When the H-terminated diamond(001)–ScB12 interface is calculated with r²SCAN with HSE06 band edges (remark: this method failed its lab check), the electron barrier is 4.92 eV and the hole barrier is 0.37 eV.

When amorphous BaCaO2 on GaN is calculated with r²SCAN with hybrid band edges (remark: a learned potential made the glass; this method failed a lab check: barrier for electrons), the electron barrier is 1.171 eV.

When a crystalline Rh gate on amorphous ZrO2 is calculated with DFT (r2SCAN) (remark: a learned potential made the glass; this method failed its lab check), the effective work function is 4.913 eV.

When AuCu3-type TmIn3(100) on top of monoclinic TaON(11-1) is calculated with r²SCAN+rVV10 with HSE06 band edges (remark: this method failed a lab check: a barrier's change between two metals on one substrate; 4f levels left out), the electron barrier is 0.34 eV and the hole barrier is 2.74 eV.

When hexagonal WSe2(0001)/rhombohedral Ga2O3(0001) is calculated with r²SCAN+rVV10 with HSE06 band edges, the valence offset (film less substrate) is 2.14 eV and the conduction offset (film less substrate) is -1.08 eV.

When the SiGe(001)–ReB2 interface is calculated with r²SCAN with HSE06 band edges (remark: this method failed its lab check), the electron barrier is 0.72 eV and the hole barrier is 0.31 eV.

We ran r²SCAN+rVV10 on Fm-3m CaF2(111) on Fm-3m Au(111) (remark: an idealized interface; this method failed its lab check) and found that its inverse interface capacitance with relaxed ions is 2.0 m²/F and its added equivalent oxide thickness with relaxed ions is 0.7 Å.

When P6/mmm NbB2(10-11) on P4/nmm ThOS(001) is calculated with r²SCAN+rVV10, the shortest distance across is 1.93 Å and the interface dipole is -0.27 eV.

When the GaN(000-1)–ScPt interface is calculated with r²SCAN with HSE06 band edges (remark: this method failed its lab check), the electron barrier is 0.74 eV and the hole barrier is 2.41 eV.

We ran r²SCAN+rVV10 with HSE06 band edges on orthorhombic ScGe(010) on top of orthorhombic CaTiO3(010) (remark: this method failed a lab check: a barrier's change between two metals on one substrate) and found that its electron barrier is 0.31 eV and its hole barrier is 3.61 eV.

When rhombohedral CuGaO2(01-12)/half-Heusler TaRuSb(110) is calculated with r²SCAN+rVV10 with HSE06 band edges, the valence offset (film less substrate) is -1.29 eV and the conduction offset (film less substrate) is -0.10 eV.

When As_Si substitutional defect at the interface between Al(001) and Si(001) (1.69 × 10¹⁴ atoms per square centimeter) is calculated with hybrid DFT (HSE06) (remark: the contact is strongly strained; a lone dopant may differ; an idealized interface; the same calculation in r2SCAN failed its lab check), the energy relative to the main interface site (in place of Si, in the interior of Si) is 1.50 eV, the energy relative to the main interface site (in place of Si, in the third atomic layer of Si) is 0.81 eV and the energy relative to the main interface site (in place of Si, in the first atomic layer of Si) is 0.00 eV.

We ran r²SCAN+rVV10 on Fm-3m Rh(110) on Pna21 ZnSiN2(010) (remark: this method failed a lab check: work of separation) and found that its work of separation is 2.57 J/m².

When a fcc Pt(110)/half-Heusler VFeSb(110) stack is calculated with r²SCAN+rVV10, the shortest distance across is 2.47 Å and the interface dipole is 1.09 eV.

We ran DFT (r2SCAN) on HfNb on amorphous ZrO2 (remark: a learned potential made the glass; this method failed a lab check: effective work function on HfO₂) and found that its effective work function is 3.789 eV.

We ran r²SCAN+rVV10 with HSE06 band edges on Ir(001) on Al2O3(0001) (corundum structure) and found that its electron barrier is 5.54 eV.